Calculated properties

wurtzite GaN, defect pair of substitutional Mn on the Ga site and a Ga-site vacancy, charge +1, spin 2, about C1 symmetry, nucleus: Mn with 4 N at 1.68 to 1.86 Å, part of the defect and with the most spin; r²SCAN on HSE06 geometries (remark: not checked against measurements; a state with opposed spins is lower; the ground state is unsure); quadrupole coupling eQVzz/h of ⁵⁵Mn -26.8 MHz